BaSrCl4 (space group P4/mmm, #123) by DFT (LDA) (remark: without LO-TO splitting) → top zone-centre optical mode 217 cm-1
Al2InBi3 (space group P6/mmm, #191) by PET-OMat-S (machine-learned potential) (remark: without LO-TO splitting) → top zone-centre optical mode 159 cm-1